{"formula": "N2STe2Y4", "sg": "C2/m, No. 12", "xc": "r²SCAN + spin-orbit coupling", "remark": "The undoped crystal's own electrons and holes change the coefficient by 10 μV/K or more up to 10¹⁸ per cm³ at 900 K, and the second set's often at heavier doping and lower temperature too. Those values hang on the gap, and on giving electrons and holes the same relaxation time. r2SCAN usually makes a gap too narrow. HSE06 gives these bands a gap of 1.51 eV", "undoped Seebeck coefficient (best conducting, 600 K) [μV/K]": 188, "undoped Seebeck coefficient (best conducting, 900 K) [μV/K]": 14, "undoped Seebeck coefficient (second, 600 K) [μV/K]": 317, "undoped Seebeck coefficient (second, 900 K) [μV/K]": 199, "undoped Seebeck coefficient (third, 600 K) [μV/K]": 75, "undoped Seebeck coefficient (third, 900 K) [μV/K]": 483}
{"formula": "Ba2Bi2Zn", "sg": "Ibam, No. 72", "xc": "HSE06 + spin-orbit coupling", "undoped Seebeck coefficient (c, 300 K) [μV/K]": 48, "undoped Seebeck coefficient (c, 600 K) [μV/K]": 61, "undoped Seebeck coefficient (c, 900 K) [μV/K]": 62}
{"formula": "TiP-type AsHf", "xc": "HSE06 + spin-orbit coupling", "undoped Seebeck coefficient (a, 300 K) [μV/K]": -18, "undoped Seebeck coefficient (a, 600 K) [μV/K]": -23, "undoped Seebeck coefficient (a, 900 K) [μV/K]": -22, "undoped Seebeck coefficient (c, 300 K) [μV/K]": -35, "undoped Seebeck coefficient (c, 600 K) [μV/K]": -50, "undoped Seebeck coefficient (c, 900 K) [μV/K]": -58}
{"formula": "Se4Sn5Te", "sg": "C2/m, No. 12", "xc": "HSE06 + spin-orbit coupling", "undoped Seebeck coefficient (best conducting, 300 K) [μV/K]": -81, "undoped Seebeck coefficient (best conducting, 600 K) [μV/K]": -26, "undoped Seebeck coefficient (best conducting, 900 K) [μV/K]": 1, "undoped Seebeck coefficient (second, 300 K) [μV/K]": -77, "undoped Seebeck coefficient (second, 600 K) [μV/K]": -28, "undoped Seebeck coefficient (second, 900 K) [μV/K]": 11}
{"formula": "Ag5BiSe4", "sg": "Immm", "xc": "HSE06 + spin-orbit coupling", "undoped Seebeck coefficient (a, 300 K) [μV/K]": 22, "undoped Seebeck coefficient (a, 600 K) [μV/K]": 25, "undoped Seebeck coefficient (a, 900 K) [μV/K]": 20, "undoped Seebeck coefficient (b, 300 K) [μV/K]": 125, "undoped Seebeck coefficient (b, 600 K) [μV/K]": 59, "undoped Seebeck coefficient (b, 900 K) [μV/K]": 34}
{"formula": "Ag2MgSSe3Si", "sg": "Cm, No. 8", "xc": "r²SCAN + spin-orbit coupling", "undoped Seebeck coefficient (900 K) [μV/K]": -568}
{"formula": "InS4Sb", "sg": "P2/m, No. 10", "xc": "HSE06 + spin-orbit coupling", "undoped Seebeck coefficient (600 K) [μV/K]": -208, "undoped Seebeck coefficient (900 K) [μV/K]": -251}
{"formula": "trimagnesium diantimonide (Mg3Sb2)", "sg": "P-3m1, No. 164", "xc": "HSE06 + spin-orbit coupling", "undoped Seebeck coefficient (a, 300 K) [μV/K]": -669, "undoped Seebeck coefficient (a, 600 K) [μV/K]": -431, "undoped Seebeck coefficient (a, 900 K) [μV/K]": -343, "undoped Seebeck coefficient (c, 300 K) [μV/K]": 241, "undoped Seebeck coefficient (c, 600 K) [μV/K]": 85, "undoped Seebeck coefficient (c, 900 K) [μV/K]": 33}